According to r2SCAN+rVV10, C₁₆H₁₀F₄I₂N₆O₂ (space group P-1, #2) has a distance to the next valence band of 0.18 eV.
According to GW (G0W0 from r2SCAN), ordered Ge₀.₂₅Si₀.₇₅ (space group P-4m2, #115) has a computed band gap of 1.07 eV.